Simulation summary

non-crystalline GeSe2, reaction Se-Se + H2S → Se-SH + H-Se of one molecule with one Se-Se bond, at one 2.34 Å bond picked for a low transition state and for a low product, with the attacked Se bonded to 1 Se and 1 Ge, and the leaving Se to 1 Se and 1 Ge at an angle of 101° to the bond, with the molecule beside it, before it reacts | r2SCAN+rVV10 (remark: a learned potential made the glass) | distance from the attacked Se to the leaving Se 2.37 Å | distance from the attacked Se to the molecule's S 3.08 Å | distance from the molecule's S to the transferred H 1.34 Å | distance from the leaving Se to the transferred H 5.45 Å